HfSiO₄ (I4₁/amd), B(Si)–N(O) complex, charge +3, spin 1/2, about C1 symmetry, nucleus: O with 1 N at 1.17 Å and 2 Hf at 2.43 to 2.59 Å, 1.17 Å from the atom with the most spin
functional: hybrid DFT (HSE06)
principal ¹⁷O hyperfine value (smallest in size): 27.0 MHz
principal ¹⁷O hyperfine value (middle in size): 40.7 MHz
principal ¹⁷O hyperfine value (largest in size): -102 MHz
core-polarization part of the isotropic ¹⁷O hyperfine coupling: 31.3 MHz

β-Ga₂O₃ (C2/m), Ca(Ga)–V(O) complex, charge 0, spin 1/2, on the O site with 3 Ga at a mean 1.91 Å and the Ga site with 6 O at a mean 2.00 Å, about C1 symmetry, nucleus: O with 3 Ga at 1.83 to 1.96 Å, 3.26 Å from the atom with the most spin
functional: hybrid DFT (HSE06)
remark: this charge is never the stable one
principal ¹⁷O hyperfine value (smallest in size): -10.4 MHz
principal ¹⁷O hyperfine value (middle in size): -10.5 MHz
principal ¹⁷O hyperfine value (largest in size): -16.6 MHz
core-polarization part of the isotropic ¹⁷O hyperfine coupling: 1.33 MHz

HfZrO₄ (Pc), Ga(Hf)–Ga(Hf) complex, polar orthorhombic phase, Hf and Zr in alternate (001) planes, charge -1, spin 1/2, about C1 symmetry, nucleus: O with 1 Hf at 2.04 Å, 1 Ga at 2.16 Å, 1 Zr at 2.16 Å and 1 O at 2.27 Å, 2.27 Å from the atom with the most spin
functional: hybrid DFT (HSE06)
remark: this charge is never the stable one
principal ¹⁷O hyperfine value (smallest in size): -22.3 MHz
principal ¹⁷O hyperfine value (middle in size): -23.5 MHz
principal ¹⁷O hyperfine value (largest in size): -151 MHz
core-polarization part of the isotropic ¹⁷O hyperfine coupling: 36.4 MHz

ferroelectric orthorhombic HfO₂, Ti(Hf)–Oᵢ complex, charge +1, spin 1/2, about C1 symmetry, nucleus: O with 1 O at 1.31 Å, 1 Ti at 2.05 Å and 1 Hf at 2.25 Å, part of the defect, 1.31 Å from the atom with the most spin
functional: hybrid DFT (HSE06)
remark: this charge is never the stable one; the electron may be partly the host's own
principal ¹⁷O hyperfine value (smallest in size): 31.7 MHz
principal ¹⁷O hyperfine value (middle in size): 37.4 MHz
principal ¹⁷O hyperfine value (largest in size): -174 MHz
core-polarization part of the isotropic ¹⁷O hyperfine coupling: 57.4 MHz

rutile SnO₂, N(O)–Sb(Sn) complex, charge +1, spin 1/2, about Cs symmetry, nucleus: O with 3 Sn at 2.06 to 2.08 Å, 2.94 Å from the atom with the most spin, mean of 2 alike
functional: hybrid DFT (HSE06)
principal ¹⁷O hyperfine value (smallest in size): 0.49 MHz
principal ¹⁷O hyperfine value (middle in size): 0.78 MHz
principal ¹⁷O hyperfine value (largest in size): -6.61 MHz
core-polarization part of the isotropic ¹⁷O hyperfine coupling: 1.62 MHz

α-Al2O3 (R-3c), F on O's site next to Ge on Al's site, charge -1, spin 1/2, about C1 symmetry, nucleus: O with 3 Al at 1.77 to 1.87 Å, 2.72 Å from the atom with the most spin
functional: hybrid DFT (HSE06)
remark: this charge is never the stable one
principal ¹⁷O hyperfine value (smallest in size): -35.6 MHz
principal ¹⁷O hyperfine value (middle in size): -35.8 MHz
principal ¹⁷O hyperfine value (largest in size): -51.0 MHz
core-polarization part of the isotropic ¹⁷O hyperfine coupling: 3.38 MHz

ZrSiO₄ (I4₁/amd), Hᵢ–Hᵢ complex, charge +1, spin 1/2, about C1 symmetry, nucleus: O with 1 Si at 1.62 Å and 2 Zr at 2.22 to 2.25 Å, 2.25 Å from the atom with the most spin
functional: hybrid DFT (HSE06)
remark: this charge is never the stable one
principal ¹⁷O hyperfine value (smallest in size): 1.72 MHz
principal ¹⁷O hyperfine value (middle in size): 6.76 MHz
principal ¹⁷O hyperfine value (largest in size): 7.17 MHz
core-polarization part of the isotropic ¹⁷O hyperfine coupling: 0.59 MHz

InGaZnO₄ (P2/m), vanadium-on-Ga substitution, Ga and Zn ordered in rows, charge 0, spin 1, about Cs symmetry, nucleus: O with 1 Ga at 1.88 Å, 1 V at 1.93 Å and 1 Zn at 2.00 Å, 1.93 Å from the atom with the most spin, mean of 2 alike
functional: hybrid DFT (HSE06)
principal ¹⁷O hyperfine value (smallest in size): -1.44 MHz
principal ¹⁷O hyperfine value (middle in size): 4.73 MHz
principal ¹⁷O hyperfine value (largest in size): 6.07 MHz
core-polarization part of the isotropic ¹⁷O hyperfine coupling: 0.43 MHz

baddeleyite (ZrO₂), Si(Zr)–V(O) complex, charge +1, spin 1/2, on the O site with 3 Zr at a mean 2.09 Å, about C1 symmetry, nucleus: O with 1 Si at 1.70 Å and 3 Zr at 2.22 to 2.64 Å, 3.85 Å from the atom with the most spin
functional: hybrid DFT (HSE06)
remark: this charge is never the stable one
principal ¹⁷O hyperfine value (smallest in size): -6.66 MHz
principal ¹⁷O hyperfine value (middle in size): -7.02 MHz
principal ¹⁷O hyperfine value (largest in size): -17.3 MHz
core-polarization part of the isotropic ¹⁷O hyperfine coupling: 1.99 MHz

sinoite (Si₂N₂O), Ni(Si), charge 0, spin 2, about C1 symmetry, nucleus: O with 2 Si at 1.61 to 1.63 Å, 3.77 Å from the atom with the most spin
functional: hybrid DFT (HSE06)
principal ¹⁷O hyperfine value (smallest in size): -1.71 MHz
principal ¹⁷O hyperfine value (middle in size): -1.89 MHz
principal ¹⁷O hyperfine value (largest in size): -4.94 MHz
core-polarization part of the isotropic ¹⁷O hyperfine coupling: 0.73 MHz

anatase TiO₂, Ni(Ti), charge +2, spin 1, about C2 symmetry, nucleus: O with 1 Ni at 1.84 Å and 2 Ti at 1.98 to 1.99 Å, 2.59 Å from the atom with the most spin, mean of 2 alike
functional: hybrid DFT (HSE06)
remark: a lower, rearranged state exists
principal ¹⁷O hyperfine value (smallest in size): 0.53 MHz
principal ¹⁷O hyperfine value (middle in size): 4.62 MHz
principal ¹⁷O hyperfine value (largest in size): -6.96 MHz
core-polarization part of the isotropic ¹⁷O hyperfine coupling: 0.66 MHz

α-quartz GeO₂, Y(Ge)–Y(Ge) complex, charge -1, spin 1/2, about C1 symmetry, nucleus: O with 2 Ge at 1.77 to 1.93 Å and 1 Y at 2.37 Å, part of the defect, 2.42 Å from the atom with the most spin
functional: hybrid DFT (HSE06)
remark: this charge is never the stable one
principal ¹⁷O hyperfine value (smallest in size): 1.51 MHz
principal ¹⁷O hyperfine value (middle in size): 1.85 MHz
principal ¹⁷O hyperfine value (largest in size): -28.2 MHz
core-polarization part of the isotropic ¹⁷O hyperfine coupling: 7.74 MHz